Compound  Symmetry  Method  Net moment [μB/atom]
Au7 Co1 Cu2 O2 Pt1  R3m, No. 160  r2SCAN+rVV10  0.00